formula & system & theory & remark & result \\
\hline
non-crystalline Si3N4 with 4.3 surface NH2 and 4.3 surface NH per square nanometer & bis(dimethylamino)dimethylsilane adsorbed, simulation cell cross-section 1.16 nm² & r2SCAN+rVV10 & not checked against measurements; one patch of a glass that a learned potential made; the slab has a lower form & adsorption energy for molecular (undissociated) adsorption, negative if favorable -0.75 eV \\
reaction NiCl(OH)(g) → Ni(OH)(g) + Cl(g) & - & B2GP-PLYP-D3(BJ)//ωB97X-D3(BJ) & not checked against measurements; spin-contaminated; an electronic state is unsure & energy required to break the bond at T = 0 K 4.52 eV \\
a bilayer of α-In2Se3-type In2S3 (fourfold side down) sliding from AbBcA BaAcB to AbBcA CbBaC stacking & sites lettered from the bottom, anions in capitals & rev-vdW-DF2 & not checked against measurements; a layer's own planes slip at some shifts, so it may keep its form only by symmetry & a (fixed at the monolayer value) 3.891 angstrom \\
the gas-phase dissociation SiBr(OMe)2 → Si(OMe)2 + Br & - & CCSD(T)//ωB97X-D3(BJ) & not checked against measurements & energy required to break the bond at T = 0 K 1.97 eV \\
SiI4 on clean Ge(100)-p(2×2) with buckled dimers & molecular adsorbate, areal density 0.78 nm⁻² & RPBE-D3//r2SCAN+rVV10 & the same calculation in r2SCAN+rVV10 missed its lab check; partly dissociated, with a bond stretched by over 18%; at best metastable, as a reacted form is lower in r2SCAN+rVV10 & adsorption energy (negative if bound) -1.51 eV \\
ZnO(10-10) (wurtzite, hydroxylated, terminal OH 3.0/nm², bridging OH 3.0/nm², H2O 3.0/nm²) & band of the antisymmetric O-H stretch of hydrogen-bonded OH2 bonded to Zn (4 modes per cell), supercell cross-section 1.3 nm² & PBEsol & such values missed their lab check in r2SCAN+rVV10 & ω_harm (intensity-weighted mean) 2649 1/cm \\
OSG (SiCOH) with one methyl group per three Si atoms (modeled as Si30C10O55H30) & one NO molecule, in the limiting constriction of one cell, whose centre lies 1.8 Å from the nearest atom of the undistorted network, shortest contact 2.44 Å for O···H & r2SCAN+rVV10 & not checked against measurements; the glass is a bond-switching model; the search can miss sites where the gas takes an electron or reacts; the top is approximate, as no saddle converged & permeation activation energy EP (maximum along the most favorable pathway through the glass, measured from the free gas) -0.04 eV; migration energy Em (deepest site to the peak of the lowest-barrier path across the glass) 0.25 eV; change in the permeation barrier due to zero-point motion 0.02 eV \\
EtCp/CoAl(110) (Al/Co-terminated) & cell cross-section 0.91 nm^2 & RPBE//rev-vdW-DF2 & not checked against measurements & mean energy of formation per adsorbate from CH4(g) and H2(g) at 1.1 per nm² 7.88 eV; mean energy of formation per adsorbate from CH4(g) and H2(g) at 2.2 per nm² 8.14 eV; mean energy of formation per adsorbate from CH4(g) and H2(g) at 4.4 per nm² 8.83 eV \\